Calculated properties

A sheet of TiSSe (+1% biaxial strain in its plane) was studied in PET-OMat-S (machine-learned potential), where its min. optical phonon freq. at Γ (imag. as negative) equals 61.69 cm-1.
HfZrW₄ [F-43m] was studied in DFT (PBE), where its E_form equals -0.2 eV per atom.
Within DFT (PBE), CrNbO4 [Cmmm] (+2.25% uniaxial strain along [010]) is found to have a lattice parameter along the a axis of 6.518 Å, a cell length b of 6.779 Å, a c of 3.035 Å, a ρ of 5.173 g/cm^3, a mean nearest-neighbor separation of 1.993 Å and a d_min(Nb–first shell) of 1.989 Å.
MnFePtNi [P4mm] was studied in DFT (PBE), where its DOS within ~0.2 eV of E_F equals 0.710 states/eV per atom, its Fermi velocity averaged over the Fermi surface equals 3.830 10⁵ m/s, its spin polarization near E_F equals -38.19 % and its max. atomic spin moment m_s equals 3.351 μB.
Within DFT (PBEsol), GaAl2N3 [Cm] (Cm order with 39% unlike pairs) is found to have a ρ of 4.261 g/cm^3, a mean nearest-neighbor separation of 1.899 Å, a lattice parameter along the a axis of 11.48 Å, a cell length b of 3.136 Å, a c of 7.419 Å and an angle between the a and c axes of the conventional cell of 104.8 deg.
Within PET-OMat-S (machine-learned potential), In₂AlAs₃ [I-4m2] is found to have an E_form of -0.3 eV per atom.
LaSb₅O₁₂ [R-3m] (+2.4% biaxial strain parallel to (0001)) was studied in DFT (PBEsol) (remark: doubtful), where its conduction-band effective mass equals 1.52 mₑ.
Within r2SCAN meta-GGA, Ir3Al [Pm-3m] (on the lattice of Ir3In) is found to have a mean nearest-neighbor separation of 2.801 Å and an Al-site bond length averaged over the 12 nearest neighbours of 2.801 Å.
Within r²SCAN+rVV10, MoReS₄ [Cm] (remark: doubtful: it includes the strain energy of another functional's geometry) is found to have an E_form of -0.7 eV per atom.
Within r2SCAN meta-GGA, KAgFeO₂ [Cccm] is found to have a net magnetization of 0.0 μB per atom.
NbOCl3 [P42/mnm] (at 4.5 GPa) was studied in r²SCAN+D3(BJ), where its conduction-band effective mass equals 0.99 mₑ.
Zr3Si3N8 [P-6] was studied in DFT (PBEsol) (remark: doubtful: it includes the strain energy of another functional's geometry), where its E_form equals -1.2 eV per atom.